First-principles data

Q: What does transition-state theory on ωB97M-V//r²SCAN+rVV10 give for the reaction Ru(PhEt)(Et-chd) → Ru(PhEt)* + Et-chd (Ru(PhEt)(Et-chd) = (1-ethyl-1,4-cyclohexadiene)(ethylbenzene)ruthenium) on amorphous SiO2 with a methylated surface, used as a model of SiOCH, having 2.8 Si-CH3 and 1.4 OH per square nanometer (surface cell area 1.45 nm², p = 10 Pa) (remark: r2SCAN+rVV10 missed its lab check on sticking probabilities; a lower path may exist; an upper limit; from a constrained structure, not a true saddle; one patch of a glass that a learned potential made; the slab may have a lower form; with estimated vibrations)?
A: The Arrhenius activation energy referenced to the adsorbed state at 250 °C is 1.76 eV, the log10[k(250 °C)/s⁻¹] for the adsorbed precursor state reacting is -5.0 and the log10 of the reaction probability per surface collision at 250 °C is -14.6.